compound & space group & case & functional & remark & result \\
\hline
diamond-cubic Ge & Fd-3m & Ti on Ge's site & DFT-HSE06 & an unsure finite-size correction; this method missed its lab check on levels & 0–0 transition energy for hole capture starting from charge state -1 0.40 eV; lattice relaxation energy for hole capture by the -1 charge state 0.05 eV; emission peak energy for radiative hole capture in charge state -1 0.35 eV; FWHM at room temperature of the luminescence from hole capture by a centre of charge -1 0.13 eV \\
aqueous-phase reaction [TiO(H$_{2}$O)$_{5}$]²⁺ + C$_{2}$H$_{6}$O$_{2}$ → [TiO(C$_{2}$H$_{6}$O$_{2}$)(H$_{2}$O)$_{3}$]²⁺ + 2 H$_{2}$O & - & ligand, in any protonation state: ethylene glycol & ωB97M-V/SMD//B3LYP-D4 with 12 explicit outer waters plus a DLPNO-CCSD(T) correction found without them & not checked against measurements, and ωB97M-V/SMD's mean absolute error on binding constants is 2.5 log units & decimal logarithm of the equilibrium constant K at 25 °C 2.0 \\
Pb2ZrTiO6 & R3m & interstitial Ag, with the pure elements as reservoirs & r2SCAN with HSE06 band edges & a lower state may be missing; not checked against measurements & formation energy ΔE$_{f}$ with the Fermi level at the center of the bandgap 2.91 eV; stable charge state q at midgap E$_{F}$ 1 e \\
the reaction cyclo[CCH2CH2CHCHCH2CH2CH]* → cyclo[CCH2CHCHCHCH2CH2CH]* + H* on Al/Cu-terminated θ-CuAl2(101) & - & - & harmonic transition-state theory on r2SCAN+rVV10//rev-vdW-DF2 & the same calculation in rev-vdW-DF2 missed its lab check on barriers & log10 of the forward rate coefficient in s⁻¹ at 200 °C 4.5; log10 of the forward rate coefficient in s⁻¹ at 300 °C 5.8; log10 of the forward rate coefficient in s⁻¹ at 400 °C 6.7; 300 °C reverse rate constant per site at unit coverages, log10(k/s⁻¹) 4.1 \\
vacancy-compensated Ba-doped Hf$_{0.5}$Zr$_{0.5}$O$_{2}$ in the antipolar Pbca structure, 3.12% Ba on cation sites, 1.56% V_O on O sites & - & clamped to the polar phase's (111) plane at -2% biaxial strain, in its own lowest orientation, one quasi-random Zr16Hf15BaO63 cell & r2SCAN+rVV10 & not checked against measurements & shortest pseudocubic lattice parameter 4.989 Å; b$_{pc}$ (a$_{pc}$ ≤ b$_{pc}$ ≤ c$_{pc}$) 5.067 Å; largest of the three pseudocubic cell lengths 5.224 Å \\
Ta2AlC & P63/mmc & Ir migration by the vacancy mechanism, on Al's site, paired with a vacancy of Al & optB86b-vdW on r2SCAN geometries & the same calculation in r2SCAN missed its lab check; diffusion in real samples may be far faster & equilibrium-vacancy diffusion activation energy with μ_Al set to bulk Al 3.77 eV \\
beta-Si3N4 & P63/m & O on N's site next to interstitial H, on the N site with 3 Si neighbours at a mean 1.73 Å, net spin 1 μB at charge -1 and 0 μB at charge -2, in a metastable form at charge -2 & DFT-HSE06 & one charge is never the lowest (negative U); the pair isn't bound at some charges; from an extrapolated curve; such values missed their lab check & lattice relaxation energy in charge state -2, starting from the relaxed structure of charge state -1 1.66 eV; mean number of phonons emitted (Huang–Rhys factor) on relaxing in charge state -2 from the charge -1 geometry 29 \\
solid Ti(C4H10Se)2Cl4 (C4H10Se has SMILES CC[Se]CC) & - & molecular crystal, space group P21/c, 4 formula units per primitive cell & r2SCAN-D4//rev-vdW-DF2 & the same calculation in rev-vdW-DF2 missed its lab check on differences between like compounds; melting and decomposition are ignored; this method overstates metal-organics' vapor pressures, on average over tenfold & log10 VP (Pa, 25 °C) -2.7; log10 VP (Pa, 125 °C) 2.3; log10 VP (Pa, 175 °C) 3.9; log10 VP (Pa, 225 °C) 5.3; temperature giving 1 Torr saturation vapor pressure over the solid 394 K \\